formula  symmetry  system  theory  remark  surface energy σ [J/m2]
KMoPO<sub>5</sub>Cl  #129  (100) facet, 6.4 Å slab  r²SCAN+SOC  doubtful: it includes the strain energy of another functional's geometry  0.2